| Crystal | System | Method | Remark | Result |
|---|---|---|---|---|
| the gas-phase reaction CH2C(NH2)NH2 → CH2CNH2 + NH2 | - | r2SCAN+rVV10//PBE0-D3(BJ) | not checked against measurements | reaction enthalpy at 298 K 403.1 kJ/mol |
| gas-phase reaction W(NMe2)6 + H2O → W(NMe2)5(OH) + HNMe2 | - | ωB97M-V//PBE0-D3(BJ) | not checked against measurements | reaction enthalpy at 298 K -23.1 kJ/mol; Gibbs energy of reaction at 298 K and 1 bar -41 kJ/mol; Gibbs energy of reaction at 500 K and 1 bar -53 kJ/mol; Gibbs energy of reaction at 700 K and 1 bar -64 kJ/mol |
| the gas-phase reaction AlH2I → AlI + H2 | - | PBE0-D3(BJ) | not checked against measurements | reaction enthalpy at 298 K 69.5 kJ/mol; reaction entropy at 298 K and 1 bar 105 J/(mol K) |
| the gas-phase reaction Si(CH3)2(N(CH3)2)2 + SiF(OSiH3)3 → SiF(CH3)2(N(CH3)2) + Si(OSiH3)3(N(CH3)2) | second reactant: a molecular model of a fluoride; surface modeled: silica | ωB97M-V//ωB97X-D3(BJ) | not checked against measurements | reaction enthalpy at 298 K -17.0 kJ/mol; Gibbs energy of reaction at 100 °C and 1 bar -22.1 kJ/mol; Gibbs energy of reaction at 200 °C and 1 bar -23.5 kJ/mol; Gibbs energy of reaction at 300 °C and 1 bar -24.9 kJ/mol; Gibbs energy of reaction at 400 °C and 1 bar -26.3 kJ/mol |
| gas-phase reaction between ZrCl4 and SiCl3 yielding ZrCl3 and SiCl4 by abstraction | - | PW6B95-D3(BJ)//ωB97X-D3(BJ) | the same calculation in ωB97M-V missed its lab check on transition metals' reaction enthalpies | reaction enthalpy at 298 K 25.9 kJ/mol |
| the gas-phase silylation AlH(CH3)2 + SiHCl3 → Al(SiCl3)(CH3)2 + H2 | - | PBE0-D3(BJ)//ωB97X-D3(BJ) | not checked against measurements | reaction enthalpy at 298 K -12.5 kJ/mol |
| gas-phase reaction Zn(OiPr)2 → ZnH(OiPr) + Me2CO | - | ωB97M-V//PBE0-D3(BJ) | not checked against measurements | reaction enthalpy at 298 K 65.7 kJ/mol; Gibbs energy of reaction at 298 K and 1 bar 12 kJ/mol; Gibbs energy of reaction at 500 K and 1 bar -27 kJ/mol; Gibbs energy of reaction at 700 K and 1 bar -66 kJ/mol |
| gas-phase reaction MoCl5 + NH3 → MoCl4(NH2) + HCl | - | CCSD(T)//PBE0-D3(BJ) | not checked against measurements | reaction enthalpy at 298 K -24.9 kJ/mol |
| the gas-phase reaction Al(N(CH3)2)3 → Al(CH3NCH2)(N(CH3)2)2 + H | - | ωB97M-V//PBE0-D3(BJ) | not checked against measurements | reaction enthalpy at 298 K 375.6 kJ/mol |
| the gas-phase addition WO2Cl2 + HCl → WO(OH)Cl3 | - | PBE0-D3(BJ)//ωB97X-D3(BJ) | not checked against measurements | reaction enthalpy at 298 K -41.0 kJ/mol |
| the gas-phase reaction AlBr3 + NH3 → AlBr2(NH2) + HBr | - | r2SCAN-D4//PBE0-D3(BJ) | not checked against measurements | reaction enthalpy at 298 K 51.9 kJ/mol |
| gas-phase reaction SnBr4 + NH3 → SnBr3(NH2) + HBr | - | PBE0-D3(BJ) | not checked against measurements | reaction enthalpy at 298 K 89.7 kJ/mol; reaction entropy at 298 K and 1 bar 28 J/(mol K) |
| gas-phase reaction SbH2Ph → SbH + C6H6 | - | r2SCAN-D4//PBE0-D3(BJ) | not checked against measurements | reaction enthalpy at 298 K 60.8 kJ/mol |
| the gas-phase reaction SiMe3(NEtMe) → SiMe3(NHMe) + C2H4 | - | CCSD(T)//PBE0-D3(BJ) | not checked against measurements | reaction enthalpy at 298 K 72.5 kJ/mol |
| the gas-phase addition Nb((CH3)3CN)(N(CH3)2)3 + H2 → NbH((CH3)3CNH)(N(CH3)2)3 | - | PBE0-D3(BJ)//ωB97X-D3(BJ) | not checked against measurements | reaction enthalpy at 298 K 26.0 kJ/mol |
| gas-phase reaction Al(C2H5)2(MeCp) → Al(MeCp) + CH3CH2CH2CH3 | - | optB88-vdW//PBE0-D3(BJ) | not checked against measurements | reaction enthalpy at 298 K 13.5 kJ/mol |
| oxygen-transfer redox reaction WOCl4(g) + CO(g) → WCl4(g) + CO2(g) | - | PW6B95-D3(BJ)//ωB97X-D3(BJ) | the same calculation in ωB97M-V missed its lab check on transition metals' reaction enthalpies; strong spin-orbit coupling is left out | reaction enthalpy at 298 K 17.5 kJ/mol |
| the gas-phase reaction CH3C(CH2)NCCH2 → CH2CCH2 + CH2CNH | - | r2SCAN-D4//PBE0-D3(BJ) | not checked against measurements | reaction enthalpy at 298 K 138.3 kJ/mol |
| vapor-phase conversion of MoF5 and Al(CH3)3 into Mo(CH3)F4 and Al(CH3)2F by exchange of ligands | - | PBE0-D3(BJ)//ωB97X-D3(BJ) | not checked against measurements | reaction enthalpy at 298 K -118.5 kJ/mol |
| gas-phase reaction BiEt3 + NH3 → BiEt2(NH2) + C2H6 | - | PBE0-D3(BJ) | not checked against measurements | reaction enthalpy at 298 K -6.5 kJ/mol; reaction entropy at 298 K and 1 bar 15 J/(mol K) |
| gas-phase reaction Ir(acac)(CO)2 → Ir(acac)(CO) + CO | acac: acetylacetonate | PBE0-D3(BJ) | not checked against measurements | reaction enthalpy at 298 K 302.4 kJ/mol; reaction entropy at 298 K and 1 bar 164 J/(mol K) |
| the gas-phase reaction Mo(OiPr)4 → Mo(OH)(OiPr)3 + propene | - | ωB97M(2)//PBE0-D3(BJ) | not checked against measurements; a ground state's spin is unsure | reaction enthalpy at 298 K 76.3 kJ/mol |
| gas-phase reaction Co(acac)2 → Co(acac) + acac | acac: acetylacetonate | RPBE//PBE0-D3(BJ) | not checked against measurements | reaction enthalpy at 298 K 352.8 kJ/mol |
| gas-phase reaction Ni(dmamp)2 + NH3 → Ni(NH2)(dmamp) + Hdmamp | dmamp: 1-dimethylamino-2-methyl-2-propoxo | ωB97M-V//PBE0-D3(BJ) | not checked against measurements; a ground state's spin is unsure | reaction enthalpy at 298 K 118.5 kJ/mol; Gibbs energy of reaction at 298 K and 1 bar 89 kJ/mol; Gibbs energy of reaction at 500 K and 1 bar 69 kJ/mol; Gibbs energy of reaction at 700 K and 1 bar 49 kJ/mol |
| the gas-phase reaction cyclo[C(CCH)CHCHCHCHCH] → cyclo[C(CCH)CHCHCCHCH] + H | - | rev-vdW-DF2//PBE0-D3(BJ) | not checked against measurements | reaction enthalpy at 298 K 466.8 kJ/mol |
| gas-phase reaction Hf(MeCp)2(CH3)2 + Si(OH)(NH2)3 → Hf(OSi(NH2)3)(MeCp)(CH3)2 + MeCpH | second reactant: a molecular model of a silanol on nitride; surface modeled: silicon nitride; MeCpH: 1-methylcyclopentadiene | PBE0-D3(BJ)//ωB97X-D3(BJ) | not checked against measurements | reaction enthalpy at 298 K -5.3 kJ/mol |
| gas-phase reaction Ir(allyl)(CO)2 + NH3 → Ir(NH2)(CO)2 + propene | - | PBE0-D3(BJ) | not checked against measurements | reaction enthalpy at 298 K 74.9 kJ/mol; reaction entropy at 298 K and 1 bar 31 J/(mol K) |
| gas-phase reaction Ru(hfac)2(CO)2 → Ru(hfac)(CO)2 + hfac | hfac: hexafluoroacetylacetonate | r2SCAN+rVV10//PBE0-D3(BJ) | not checked against measurements | reaction enthalpy at 298 K 348.4 kJ/mol |
| gas-phase reaction SnH3Me → SnH2 + CH4 | - | ωB97M(2)//PBE0-D3(BJ) | not checked against measurements | reaction enthalpy at 298 K 57.5 kJ/mol |
| gas-phase protolysis MoOCl4 + CH3CH(CH3)OH → MoO(CH3CH(CH3)O)Cl3 + HCl | - | CCSD(T)//ωB97X-D3(BJ) | the same calculation in ωB97M-V missed its lab check on transition metals' reaction enthalpies | reaction enthalpy at 298 K -49.2 kJ/mol |
| gas-phase reaction MoOCl4 + NH3 → MoOCl3(NH2) + HCl | - | r2SCAN-D4//PBE0-D3(BJ) | not checked against measurements | reaction enthalpy at 298 K 30.8 kJ/mol |
| gas-phase reaction Co(iPr-dad)2 → Co(CH3CH(CH3)NCHCHNH)(iPr-dad) + CH3CHCH2 | iPr-dad: 1,4-diisopropyl-1,4-diazabutadiene | rev-vdW-DF2//PBE0-D3(BJ) | not checked against measurements | reaction enthalpy at 298 K 83.0 kJ/mol |